Calculated properties

Fe7Ti5O18 [P1]; r2SCAN+U+rVV10, with HSE06's ε∞; maximum zone-center phonon frequency with LO-TO splitting 757 1/cm
Gd2MoO6 [C2/c]; r2SCAN, with HSE06's ε∞; maximum zone-center phonon frequency with LO-TO splitting 882 1/cm
manganese titanate-II; r2SCAN+U, with HSE06's ε∞; maximum zone-center phonon frequency with LO-TO splitting 788 1/cm; birefringence Δn at zero frequency 0.94
MgMnTi2O6 [R3]; r2SCAN+U, with HSE06's ε∞; maximum zone-center phonon frequency with LO-TO splitting 791 1/cm; birefringence Δn at zero frequency 1.01
Ca2FeO3Cl [P4/nmm]; r2SCAN, with HSE06's ε∞; maximum zone-center phonon frequency with LO-TO splitting 747 1/cm
MgNiSiO4 olivine; r2SCAN+U, with HSE06's ε∞; maximum zone-center phonon frequency with LO-TO splitting 1065 1/cm
Rh2O3(II)-type ferric oxide; r2SCAN+U, with HSE06's ε∞; maximum zone-center phonon frequency with LO-TO splitting 670 1/cm; maximum refractive index n over all polarization directions 2.60
MnPdO4 [P21/c]; r2SCAN, with PBEsol+U's ε∞; maximum zone-center phonon frequency with LO-TO splitting 741 1/cm; birefringence Δn at zero frequency 0.56
InCrCl6 [C2]; r2SCAN, with HSE06's ε∞; maximum zone-center phonon frequency with LO-TO splitting 361 1/cm
Li4Mn3Fe(BO3)4 [P1]; r2SCAN+U, with HSE06's ε∞; maximum zone-center phonon frequency with LO-TO splitting 1378 1/cm
InV3O8 [P1]; r2SCAN+U, with HSE06's ε∞; maximum zone-center phonon frequency with LO-TO splitting 1025 1/cm; maximum refractive index n over all polarization directions 2.33
inverse trirutile Cr2WO6 [P42/mnm]; r2SCAN+U, with HSE06's ε∞; maximum zone-center phonon frequency with LO-TO splitting 861 1/cm
SrV3O7 [Pmmn]; r2SCAN+U, with HSE06's ε∞; maximum zone-center phonon frequency with LO-TO splitting 1067 1/cm; birefringence Δn at zero frequency 0.494
lithium gadolinium molybdate [P2/c]; r2SCAN+U, with HSE06's ε∞; maximum zone-center phonon frequency with LO-TO splitting 944 1/cm; maximum refractive index n over all polarization directions 2.06
double perovskite Ca2NiWO6; r2SCAN+U, with HSE06's ε∞; maximum zone-center phonon frequency with LO-TO splitting 829 1/cm
Sc7V9O24 [P1]; r2SCAN+U, with HSE06's ε∞; maximum zone-center phonon frequency with LO-TO splitting 738 1/cm
PbNi(BO3)2 [R-3]; r2SCAN+U, with HSE06's ε∞; maximum zone-center phonon frequency with LO-TO splitting 1373 1/cm
Ba9Ca3La4Fe8O30 [P1]; r2SCAN+U, with HSE06's ε∞; maximum zone-center phonon frequency with LO-TO splitting 724 1/cm
Bi17W3O34 [P1]; r2SCAN+U+rVV10, with HSE06's ε∞; maximum zone-center phonon frequency with LO-TO splitting 880 1/cm; total width of the hyperbolic bands 596 1/cm
vanadium monoxide [Pmmn]; r2SCAN+U, with HSE06's ε∞; maximum zone-center phonon frequency with LO-TO splitting 636 1/cm; maximum refractive index n over all polarization directions 2.40
iron(II) titanate [P-1]; r2SCAN+U, with HSE06's ε∞; maximum zone-center phonon frequency with LO-TO splitting 777 1/cm; maximum refractive index n over all polarization directions 2.35
YMoO3 [Pnma]; r2SCAN+U+rVV10, with HSE06's ε∞; maximum zone-center phonon frequency with LO-TO splitting 694 1/cm; maximum refractive index n over all polarization directions 2.36
Pr2NiMnO6 [P21/c]; r2SCAN+U, with HSE06's ε∞; maximum zone-center phonon frequency with LO-TO splitting 683 1/cm; maximum refractive index n over all polarization directions 2.39
Ca3FeGe2O8 [Pmc21]; r2SCAN+U, with HSE06's ε∞; maximum zone-center phonon frequency with LO-TO splitting 818 1/cm; polar coupling factor 1/ε(∞) − 1/ε(0) 0.211